{"compound": "P replacing the dangling-bond Ge (backed by two Ge and one O) near GeO₂ on Ge(001)", "system": "0.8 Å into the Ge from interface 1", "method": "r²SCAN", "remark": "one site in one model; shallow levels aren't counted", "thermodynamically stable charge state across the entire band gap of Ge [e]": 0.00}
{"compound": "a Ge dangling bond (backed by three Ge) with added Cl near the interface of HfO2 on Ge(001)", "system": "0.4 Å into the Ge from interface 1, the upper (001) face of Ge against HfO2", "method": "r²SCAN", "remark": "one site in one model; shallow levels aren't counted; a lower structure may be missing", "thermodynamically stable charge state across the entire band gap of Ge [e]": 0.00}